* C7H10NO6P (P-1): r2SCAN+rVV10 nearest neighbours (H–O) 0.99 Å, nearest neighbours (H–N) 1.04 Å, nearest neighbours (C–H) 1.08 Å, nearest neighbours (C–O) 1.22 Å, nearest neighbours (C–C) 1.38 Å, nearest neighbours (P–O) 1.51 Å
* SrLaZn4 intermetallic (Pmmm): DFT-r2SCAN interband ε2 (3 eV) 3.8, interband ε2 (5 eV) 5.9
* strontium nickel fluoride SrNiF4 (P21/c): DFT-HSE06 sizes of the largest moments within atomic spheres (Ni) 1.75 μB
* silver chromium tin selenide AgCr4SnSe8 (F-43m): DFT-r2SCAN site moments (Ag) -0.04 μB, site moments (Cr) 2.97 μB
* scandium rhodium phosphide Sc4Rh12P (Im-3m): DFT-r2SCAN field gradient Vzz (Sc) 0.68 ×10²¹ V/m², field gradient's asymmetry (Sc) 0.00, quadrupole coupling size (Sc) 3.62 MHz, highest NQR line (Sc) 0.776 MHz, field gradient Vzz (P) 0.00 ×10²¹ V/m²
* francium ruthenium fluoride Fr2RuF6 (P-3m1): DFT-r2SCAN mean Bader basin volume (Fr) 37.4 Å³, mean Bader basin volume (Ru) 10.4 Å³, mean Bader basin volume (F) 15.5 Å³
* thallium cadmium chloride Tl2Cd3Cl8 (C2/m): r2SCAN+rVV10 shifted to the HSE06 gap onset of direct absorption at 1 per μm 4.66 eV, calculated onset above band gap 0.13 eV, onset of direct absorption at 10 per μm 5.06 eV, direct absorption at 589 nm 0.00 per μm, efficiency of an ideal solar cell 0.5 μm thick by direct absorption 0.0 %
* titanium lead oxide Ti6Pb2O (P-3m1): DFT-r2SCAN reflectance (450 nm) 47 %, reflectance (550 nm) 47 %, reflectance (633 nm) 51 %, reflectance (650 nm) 51 %
* SrAuAl6 intermetallic (P4/mmm): DFT-r2SCAN calculated band gap 0.00 eV
* Ra2BiAt (R-3m): r2SCAN+rVV10 energy of formation -1.38 eV per atom
* InNb4C2S (P-6m2): DFT-r2SCAN colour CIELAB (L*) 74, colour CIELAB (a*) 4, colour CIELAB (b*) -1, colour CIELAB (C*) 4
* Sc5Mg4Hf intermetallic (P4/mmm): DFT-r2SCAN elastic constant (C11) 105 GPa, elastic constant (C12) 10.8 GPa, elastic constant (C13) 48.9 GPa, elastic constant (C33) 65.4 GPa, elastic constant (C44) 58.6 GPa, elastic constant (C66) 19.1 GPa
* Rb2USCl5 (I4mm): r2SCAN+U shifted to the HSE06 gap onset of direct absorption at 1 per μm 3.22 eV, calculated onset above band gap 0.17 eV, onset of direct absorption at 10 per μm 3.62 eV, direct absorption at 589 nm 0.00 per μm, efficiency of an ideal solar cell 0.5 μm thick by direct absorption 2.6 %
* NiS2F2 (P-1): r2SCAN+rVV10 elastic constant (C45) 0.5 GPa, elastic constant (C46) 0.1 GPa, elastic constant (C56) -4.2 GPa
* C16H12Cd3N2O16 (P-1): r2SCAN+rVV10 elastic constant (C45) 5.9 GPa, elastic constant (C46) -3.0 GPa, elastic constant (C56) 0.5 GPa
* LiAgYCl5 (C2/c): r2SCAN+rVV10 nearest neighbours (Li–Cl) 2.36 Å, nearest neighbours (Ag–Cl) 2.56 Å, nearest neighbours (Y–Cl) 2.63 Å